At the HSE06 level, the (100) surface of Na3CoO3 (P-1) (ending in Na over Na and 2 O, from the bulk band edges) shows an electron affinity of 0.3 eV.
According to HSE06, interstitial hydrogen in M-type TbTaO4 (remark: 4f levels left out) has a transition level above valence band (+1/-1) of 4.13 eV and a transition level below conduction band (+1/-1) of 1.58 eV.
According to r2SCAN, orthorhombic B4 Mo1 Y1(211) (Pbam) (B4 Mo1 Y1 termination above B4 Mo1 Y1, from the bulk band edges) has an electron affinity of 3.9 eV.
According to r2SCAN, the random-alloy phase of HfxV1−xO2 (x = 0.625) (P2_1/c) has an energy of formation of -3.3 eV per atom.
At the r2SCAN with HSE06 band edges level, S on P's site in α-ZnP2 (P43212) (site 8b at 0.01 0.02 0.37) shows a transition level above valence band (+1/0) of 1.47 eV, a transition level below conduction band (+1/0) of 0.68 eV, a transition level above valence band (0/-1) of 1.68 eV and a transition level below conduction band (0/-1) of 0.47 eV.
At the HSE06 level, the (0001) surface of Ge2As2Te5 (P-3m1) (ending in Te over As, from the bulk band edges) shows an ionization potential of 4.7 eV.
At the r2SCAN level, hexagonal As1 Nb1(10-11) (P-6m2) (As termination above Nb) shows a work function of 4.5 eV.
At the r2SCAN level, hexagonal La1 Ni1 Zn1(11-21) (P-62m) (2 Ni termination above 2 La) shows a work function of 2.9 eV.